Within PET-OMat-S (machine-learned potential), FeCoNi3 (space group Imm2) is found to have an atomic volume of 11.0 Å^3/atom.